formula & symmetry & theory & theoretical energy gap [eV] \\
\hline
Fe6AlSn & P4/mmm & r2SCAN meta-GGA & 0.00 \\